DFT results

Calculations on V_O in a-InGaZnO$_{4}$ (cooling rate 3 K/ps) (31 electron-trapping sites sampled, Fermi level at the CBM) with hybrid DFT (HSE06) (remark: a learned potential made the glass; not checked against measurements) yield a share of sites whose stable charge is +2 of 61 % and a share of sites whose stable charge is 0 of 39 %. With HSE06 (relaxed in HSE06), we obtain for two H at a single O vacancy site in amorphous In Zn oxide with In and Zn in the atomic ratio 2:1 (7 electron-trapping sites sampled, Fermi level at the CBM) (remark: a learned potential made the glass; not checked against measurements) a share of sites whose stable charge is +2 of 100 %. With DD-PBE0, we obtain for O vacancy in amorphous In–Ga–O with a cation ratio In:Ga of 3:1 (28 electron-trapping sites sampled, Fermi level at the CBM) (remark: a learned potential made the glass; not checked against measurements) a share of sites whose stable charge is +2 of 57 % and a share of sites whose stable charge is 0 of 43 %. With HSE06 (relaxed in HSE06), we obtain for a V_O+2H complex in a-InGaZnO (In:Ga:Zn = 3:2:1) (8 electron-trapping sites sampled, Fermi level at the CBM) (remark: a learned potential made the glass; not checked against measurements) a share of sites whose stable charge is +2 of 100 %. Calculations on O vacancy in amorphous In–Zn–O with a cation ratio In:Zn of 1:1 (26 electron-trapping sites sampled, Fermi level at the CBM) with DD-PBE0 (remark: a learned potential made the glass; not checked against measurements) yield a share of sites whose stable charge is +2 of 54 % and a share of sites whose stable charge is 0 of 46 %. With hybrid DFT (HSE06), we obtain for a V_O+2H complex in a-InGaZnO (In:Ga:Zn = 1:3:6) (8 electron-trapping sites sampled, Fermi level at the CBM) (remark: a learned potential made the glass; not checked against measurements) a share of sites whose stable charge is +2 of 88 % and a share of sites whose stable charge is 0 of 12 %. With DFT (r2SCAN), we obtain for an O vacancy holding two H in amorphous In-Zn oxide (In:Zn = 1:3) (7 sampled sites that can trap electrons, Fermi level at the conduction band minimum) (remark: a learned potential made the glass; not checked against measurements) a share of sites whose stable charge is +2 of 100 %. Calculations on a V_O+2H complex in a-InGaZnO (In:Ga:Zn = 1:1:2) (8 electron-trapping sites sampled, Fermi level at the CBM) with DFT (r2SCAN) (remark: a learned potential made the glass; not checked against measurements) yield a share of sites whose stable charge is +2 of 100 %.